DFT results

Q: What does HSE06 on r2SCAN geometries give for an O atom (bonded to 1 In, 1 Ga and 1 Zn at 1.83 to 2.14 Å) in low-density amorphous InGaZnO₄ (5.53 g/cm³) (sample 1, generated by quenching, no defect introduced) (remark: such values missed their lab check; a learned potential made the glass)?
A: The ¹⁷O quadrupolar coupling constant C_Q is -4.02 MHz.

Q: What does r2SCAN give for an O atom (bonded to 3 In and 1 Ga; to 2 In and 1 Ga without the defect; 3.07 Å from the defect) at interstitial H (charge +1; as a hydroxyl; nearest metals In at 2.6 Å, In at 2.6 Å, In at 2.7 Å, In at 3.1 Å and In at 3.3 Å) in a-In–Ga–Zn–O with cation ratio In:Ga:Zn = 3:1:2 (remark: such values missed their lab check; a learned potential made the glass)?
A: The ¹⁷O quadrupolar coupling constant C_Q is 4.59 MHz and the quadrupolar asymmetry parameter η_Q is 0.58.

Task: estimate the HSE06 on r2SCAN geometries result for an O atom (bonded to 1 In and 2 Ga; 2.89 Å from the defect) at interstitial H (charge -1; as H on metal; nearest metals Ga at 1.5 Å, Ga at 2.6 Å, Ga at 2.9 Å, In at 2.9 Å and In at 3.3 Å) in amorphous indium gallium oxide with an atomic In:Ga ratio of 2:1 (remark: such values missed their lab check; a learned potential made the glass; usually not the lowest form at this charge; includes a lasting rearrangement of the glass).
Answer: ¹⁷O quadrupolar coupling constant C_Q 6.22 MHz

Task: estimate the r2SCAN with semicore states result for an O atom (bonded to 2 In and 1 Ga at 1.81 to 2.17 Å) in a-In–Ga–Zn–O with cation ratio In:Ga:Zn = 2:1:1 (sample 3, generated by quenching, no defect introduced) (remark: such values missed their lab check; a learned potential made the glass).
Answer: ¹⁷O quadrupolar coupling constant C_Q 4.91 MHz

Task: estimate the HSE06 on r2SCAN geometries result for an O atom (bonded to 2 In and 1 Zn; 2.96 Å from the defect) at an O vacancy (charge 0; the missing O was bonded to 3 In and 1 Zn; nearest metals In at 1.7 Å, In at 2.1 Å, Zn at 2.3 Å, In at 2.4 Å and Zn at 3.3 Å) in a-In–Ga–Zn–O with cation ratio In:Ga:Zn = 4:1:1 (remark: such values missed their lab check; a learned potential made the glass; it may ionize in a larger cell).
Answer: ¹⁷O quadrupolar coupling constant C_Q 4.55 MHz

Q: What does LAK on r2SCAN geometries give for an O atom (bonded to 1 Ga and 2 Zn at 1.84 to 1.98 Å) in amorphous In-Ga-Zn oxide (In:Ga:Zn = 1:3:6) (defect-free, quenched sample 3) (remark: such values missed their lab check; a learned potential made the glass)?
A: The ¹⁷O quadrupolar coupling constant C_Q is 3.83 MHz.

Task: estimate the HSE06 on r2SCAN geometries result for an O atom (bonded to 3 Ga; 3.80 Å from the defect) at an O vacancy (charge 0; the missing O was bonded to 3 Ga; nearest metals Ga at 1.5 Å, Ga at 1.6 Å, Ga at 2.2 Å, Ga at 3.4 Å and Ga at 3.5 Å) in amorphous Ga2O3 (remark: such values missed their lab check; a learned potential made the glass).
Answer: ¹⁷O quadrupolar coupling constant C_Q 5.46 MHz

Task: estimate the LAK on r2SCAN geometries result for an O atom (bonded to 2 In and 2 Zn; 2.36 Å from the defect) at interstitial H (charge -1; as H on metal; nearest metals In at 1.8 Å, In at 1.9 Å, Zn at 2.2 Å, Zn at 2.9 Å and Zn at 3.2 Å) in a-In–Ga–Zn–O with cation ratio In:Ga:Zn = 1:1:2 (remark: such values missed their lab check; a learned potential made the glass; usually not the lowest form at this charge; includes a lasting rearrangement of the glass).
Answer: ¹⁷O quadrupolar coupling constant C_Q 2.35 MHz

Q: What does r2SCAN give for an O atom (bonded to 2 In and 1 Zn; to 2 In and 2 Zn without the defect; 1.87 Å from the defect) at interstitial H (charge -1; as a hydroxyl; nearest metals Zn at 2.3 Å, Zn at 2.4 Å, Zn at 2.8 Å, Zn at 2.8 Å and In at 2.8 Å) in a-In–Ga–Zn–O with cation ratio In:Ga:Zn = 5:1:6 (remark: such values missed their lab check; a learned potential made the glass; it may ionize in a larger cell; metals trap two of the electrons, and in HSE06 such forms are almost never as stable as charge +1; includes a lasting rearrangement of the glass; the sign means little, as η is near 1)?
A: The ¹⁷O quadrupolar coupling constant C_Q is -3.97 MHz and the quadrupolar asymmetry parameter η_Q is 0.96.

Task: estimate the LAK on r2SCAN geometries result for an O atom (bonded to 1 In and 2 Ga; to 2 In and 2 Ga without the defect; 1.44 Å from the defect) at interstitial H (charge +1; as a hydroxyl; nearest metals Ga at 2.5 Å, Ga at 2.5 Å, In at 2.6 Å, Ga at 2.7 Å and In at 3.1 Å) in a-In–Ga–Zn–O with cation ratio In:Ga:Zn = 2:2:1 (remark: such values missed their lab check; a learned potential made the glass).
Answer: ¹⁷O quadrupolar coupling constant C_Q 2.04 MHz

Q: What does r2SCAN give for an O atom (bonded to 4 Zn at 1.93 to 2.02 Å) in amorphous gallium zinc oxide with an atomic Ga:Zn ratio of 1:2 (sample 1, generated by quenching, no defect introduced) (remark: such values missed their lab check; a learned potential made the glass)?
A: The ¹⁷O quadrupolar coupling constant C_Q is -1.83 MHz and the quadrupolar asymmetry parameter η_Q is 0.88.

Q: What does r2SCAN give for an O atom (bonded to 1 Ga and 2 Zn; 3.88 Å from the defect) at interstitial H (charge -1; as a hydroxyl; nearest metals Zn at 2.6 Å, Zn at 2.6 Å, Zn at 2.6 Å, Zn at 2.7 Å and Zn at 2.7 Å) in amorphous gallium zinc oxide with an atomic Ga:Zn ratio of 2:1 (remark: such values missed their lab check; a learned potential made the glass; metals trap two of the electrons, and in HSE06 such forms are almost never as stable as charge +1; includes a lasting rearrangement of the glass)?
A: The ¹⁷O quadrupolar coupling constant C_Q is 5.42 MHz and the quadrupolar asymmetry parameter η_Q is 0.09.

Q: What does LAK on r2SCAN geometries give for an O atom (bonded to 4 Zn; 2.87 Å from the defect) at interstitial H (charge +1; as a hydroxyl; nearest metals Zn at 2.3 Å, Zn at 2.4 Å, Zn at 2.5 Å, Zn at 2.6 Å and Zn at 2.7 Å) in amorphous indium zinc oxide with an atomic In:Zn ratio of 1:3 (remark: such values missed their lab check; a learned potential made the glass)?
A: The ¹⁷O quadrupolar coupling constant C_Q is 1.42 MHz.

Task: estimate the HSE06 on r2SCAN geometries result for an O atom (of a hydroxyl; neighbours In at 2.12 Å (which has 6 O), In at 2.27 Å (5 O), In at 2.31 Å (6 O); H at 1.002 Å; 1.0 Å from the defect) at interstitial H (charge +1; as a hydroxyl; nearest metals In at 2.7 Å, In at 2.7 Å, In at 2.8 Å, In at 2.8 Å and In at 2.9 Å) in amorphous In-Ga-Zn oxide (In:Ga:Zn = 10:1:1) (remark: such values missed their lab check; a learned potential made the glass).
Answer: ¹⁷O quadrupolar coupling constant C_Q -4.00 MHz and quadrupolar asymmetry parameter η_Q 0.34

Q: What does r2SCAN give for an O atom (bonded to 3 Ga; 2.13 Å from the defect) at an O vacancy (charge +2; the missing O was bonded to 4 Ga; nearest metals Ga at 1.9 Å, Ga at 2.1 Å, Ga at 2.2 Å, Ga at 2.4 Å and Ga at 3.6 Å) in amorphous gallium zinc oxide with an atomic Ga:Zn ratio of 5:1 (remark: such values missed their lab check; a learned potential made the glass)?
A: The ¹⁷O quadrupolar coupling constant C_Q is 7.42 MHz and the quadrupolar asymmetry parameter η_Q is 0.20.

Q: What does LAK on r2SCAN geometries give for an O atom (bonded to 1 In and 2 Zn; 2.70 Å from the defect) at interstitial H (charge -1; as H on metal; nearest metals Zn at 1.6 Å, Zn at 1.8 Å, In at 2.6 Å, In at 2.8 Å and Zn at 3.2 Å) in amorphous In-Zn oxide (In:Zn = 1:1) (remark: such values missed their lab check; a learned potential made the glass; usually not the lowest form at this charge; includes a lasting rearrangement of the glass)?
A: The ¹⁷O quadrupolar coupling constant C_Q is 3.41 MHz.

Q: What does LAK on r2SCAN geometries give for an O atom (bonded to 3 In; 2.71 Å from the defect) at interstitial H (charge +1; as a hydroxyl; nearest metals Zn at 2.4 Å, Ga at 2.5 Å, In at 2.6 Å, In at 2.9 Å and Ga at 3.0 Å) in a-In–Ga–Zn–O with cation ratio In:Ga:Zn = 3:2:1 (remark: such values missed their lab check; a learned potential made the glass)?
A: The ¹⁷O quadrupolar coupling constant C_Q is 4.97 MHz.

Task: estimate the r2SCAN result for an O atom (bonded to 1 In and 3 Zn; 3.55 Å from the defect) at an O vacancy holding two H (charge +2; as one H on metal and a hydroxyl; the missing O was bonded to 1 In and 3 Zn; nearest metals Zn at 1.9 Å, Zn at 2.2 Å, In at 2.3 Å, Zn at 2.8 Å and Zn at 3.1 Å) in amorphous indium zinc oxide with an atomic In:Zn ratio of 1:5 (remark: such values missed their lab check; a learned potential made the glass; the sign means little, as η is near 1).
Answer: ¹⁷O quadrupolar coupling constant C_Q 2.74 MHz and quadrupolar asymmetry parameter η_Q 0.97

Task: estimate the HSE06 on r2SCAN geometries result for an O atom (bonded to 1 In and 3 Zn at 1.89 to 2.20 Å) in amorphous indium zinc oxide with an atomic In:Zn ratio of 1:2 (sample 2, generated by quenching, no defect introduced) (remark: such values missed their lab check; a learned potential made the glass).
Answer: ¹⁷O quadrupolar coupling constant C_Q -2.34 MHz

Q: What does r2SCAN give for an O atom (bonded to 3 In and 1 Zn; 3.31 Å from the defect) at an O vacancy (charge 0; the missing O was bonded to 3 In and 1 Ga; nearest metals In at 1.7 Å, Ga at 1.7 Å, In at 2.6 Å, In at 2.8 Å and In at 3.5 Å) in amorphous In-Ga-Zn oxide (In:Ga:Zn = 3:1:1) (remark: such values missed their lab check; a learned potential made the glass)?
A: The ¹⁷O quadrupolar coupling constant C_Q is 2.67 MHz and the quadrupolar asymmetry parameter η_Q is 0.23.

Task: estimate the LAK on r2SCAN geometries result for an O atom (bonded to 2 In and 1 Ga at 1.80 to 2.18 Å) in amorphous In-Ga oxide (In:Ga = 1:1) (defect-free, quenched sample 2) (remark: such values missed their lab check; a learned potential made the glass; the sign means little, as η is near 1).
Answer: ¹⁷O quadrupolar coupling constant C_Q 5.31 MHz

Q: What does HSE06 on r2SCAN geometries give for an O atom (bonded to 3 In; 3.92 Å from the defect) at interstitial H (charge -1; as a hydroxyl; nearest metals Ga at 2.2 Å, Zn at 2.2 Å, Ga at 2.5 Å, Zn at 2.6 Å and In at 3.1 Å) in a-In–Ga–Zn–O with cation ratio In:Ga:Zn = 4:2:3 (remark: such values missed their lab check; a learned potential made the glass; metals trap two of the electrons, and in HSE06 such forms are almost never as stable as charge +1; includes a lasting rearrangement of the glass)?
A: The ¹⁷O quadrupolar coupling constant C_Q is 5.61 MHz.

Q: What does LAK on r2SCAN geometries give for an O atom (bonded to 2 In and 1 Ga; 2.96 Å from the defect) at interstitial H (charge -1; as a hydroxyl; nearest metals In at 2.6 Å, Ga at 2.6 Å, In at 2.8 Å, In at 2.8 Å and In at 3.1 Å) in amorphous indium gallium oxide with an atomic In:Ga ratio of 3:1 (remark: such values missed their lab check; a learned potential made the glass; it may ionize in a larger cell; metals trap two of the electrons, and in HSE06 such forms are almost never as stable as charge +1; includes a lasting rearrangement of the glass; the sign means little, as η is near 1)?
A: The ¹⁷O quadrupolar coupling constant C_Q is -3.53 MHz.

Q: What does HSE06 on r2SCAN geometries give for an O atom (bonded to 2 In and 2 Zn; to 2 In and 1 Zn without the defect; 3.61 Å from the defect) at interstitial H (charge -1; as H on metal; nearest metals Zn at 1.8 Å, In at 1.9 Å, Zn at 2.4 Å, In at 3.3 Å and Zn at 3.4 Å) in a-In–Ga–Zn–O with cation ratio In:Ga:Zn = 2:1:2 (remark: such values missed their lab check; a learned potential made the glass; usually not the lowest form at this charge; the sign means little, as η is near 1)?
A: The ¹⁷O quadrupolar coupling constant C_Q is -2.58 MHz.

Task: estimate the HSE06 on r2SCAN geometries result for an O atom (bonded to 1 In, 1 Ga and 2 Zn; 3.69 Å from the defect) at an O vacancy holding one H (charge -1; as H on metal; the missing O was bonded to 1 In, 1 Ga and 2 Zn; nearest metals Ga at 1.5 Å, Zn at 1.9 Å, Zn at 2.6 Å, In at 2.7 Å and Ga at 3.6 Å) in a-In–Ga–Zn–O with cation ratio In:Ga:Zn = 1:3:2 (remark: such values missed their lab check; a learned potential made the glass; it may ionize in a larger cell; metals trap two of the electrons, and in HSE06 such forms are almost never as stable as charge +1; the sign means little, as η is near 1).
Answer: ¹⁷O quadrupolar coupling constant C_Q 3.33 MHz